First-principles data

Within M08-HX, yttrium sesquisulfide in C2/m, #12 (using the Sc2S3 cell parameters) is found to have a calculated E_g of 3.97 eV. When unstrained Y2S3 (monoclinic, P21/m) is measured, the band gap is 2.58 eV.